First-principles data

According to r2SCAN, a neutral Bi interstitial in Mg4Bi3 [I-43d] (28-atom cell) has a density of states N(E) averaged over approximately E$_{F}$ ± 0.4 eV of 0.335 states/eV per atom. At the BEEF-vdW level, the point defect $\mathrm{Pt_{Ti}}^{0}$ (13-fold site) in Ti$_{6}$PtGe$_{2}$ [P$\bar{6}$2m] (supercell size: 27 atoms) shows a density of states N(E) averaged over approximately E$_{F}$ ± 0.4 eV of 1.018 states/eV per atom.